BN [Fmm2, No. 42]
functional: r2SCAN+rVV10
lattice parameter a: 2.504 Å
b lattice parameter: 6.532 Å
lattice constant c: 4.329 Å
theoretical density: 2.328 g cm⁻³
mean NN distance: 1.444 Å
minimum first-shell coordination distance d_min of N: 1.444 Å
experiment: BN (amorphous): density = 2.28 g/cm³

Mo3Ni2Ta [Fmm2, No. 42]
functional: EAM (force field)
Voigt–Reuss–Hill shear modulus: 112.0 GPa
modulus of elasticity (Hill average): 291.9 GPa
Poisson's ratio (Hill): 0.303
longitudinal acoustic velocity (polycrystalline average): 5.928 km/s
speed of sound (shear waves, polycrystal): 3.149 km/s
Debye temperature from elastic wave velocities: 430.9 K

GaPt2Sc3 [P4/mmm, No. 123]
functional: PBEsol
formation energy: -1.04 eV/atom

GeInSSb [P3m1, No. 156]
functional: rev-vdW-DF2
Voigt–Reuss–Hill shear modulus: 17.55 GPa
modulus of elasticity (Hill average): 43.77 GPa
elastic tensor component C11: 79.53 GPa
elastic tensor component C12: 20.32 GPa
elastic tensor component C13: 18.41 GPa

La2TeS [R3m]
functional: r2SCAN
remark: doubtful: the average over energy may be far from the value at the Fermi level itself, and can even change the other way
density of electronic states g(E) within roughly 0.2 eV on either side of the Fermi level: 0.185 states/eV per atom

GeS2Zn [P3m1, No. 156]
functional: rev-vdW-DF2
compression modulus: 57 GPa

C3Si2Ti [I-4m2, No. 119], +1.5% strain applied along the [001] axis
functional: PBEsol on HSE06 bands + SOC
remark: doubtful
direction-averaged hole drift mobility at 300 K: 269.4 cm2/V·s
μh along the stress axis at 300 K: 345.4 cm2/V·s
mean hole mobility transverse to the applied stress at 300 K: 231.4 cm2/V·s

InSr4Zn [P4/mmm, No. 123]
functional: PET-MAD-S 1.6 (machine-learned potential)
cell volume per atom: 39.3 A^3/atom